First-principles data

r2SCAN predicts that a H interstitial defect in tetragonal Mo2Si [I4/mcm, no. 140] has a H binding energy (one added atom) of 0.09 eV, a volume occupied by a single inserted H atom of 2.4 Å³ and a ΔM_tot of the cell on adding one H atom of 0.00 μB.

HSE06 with spin-orbit coupling predicts that rhombohedral BaGa2I6 [R3, no. 146] has a theoretical band gap Eg of 3.34 eV.